* AlCuSTe(010) [Cc, No. 9], 15.9 Å film: PBEsol+D3(BJ) calculated E<sub>g</sub> 1.28 eV
* CuCo<sub>2</sub>Ti<sub>2</sub>(100) [P4/mbm, No. 127], 6.7 Å film: HSE06 (remark: doubtful: it includes the strain energy of another functional's geometry) surface energy 2.35 J/m^2
* ordered YTe<sub>0.5</sub>Se<sub>0.5</sub> [P4mm, No. 99], I at the Te position, 1 in 8: r²SCAN+SOC (remark: doubtful: it includes the strain energy of another functional's geometry) substitution energy E<sub>sub</sub> 1.21 eV
* SrGeN<sub>2</sub>(001) [P2<sub>1</sub>/c, No. 14], 10.5 Å film: optB88-vdW electron affinity χ 2.01 eV